* amorphous InGaZnO4 of low density (5.24 g/cm³), O atom (bonded to 1 In, 1 Ga and 1 Zn; 3.31 Å from the defect) at an O vacancy holding one H (charge +1; as H on metal; the missing O was bonded to 1 In, 1 Ga and 1 Zn; nearest metals Zn at 1.8 Å, In at 2.0 Å, Ga at 2.8 Å, Zn at 3.0 Å and Zn at 3.3 Å): HSE06 on r2SCAN geometries (remark: such values missed their lab check; a learned potential made the glass; the structure isn't a minimum in HSE06) quadrupole coupling C_Q of ¹⁷O -4.20 MHz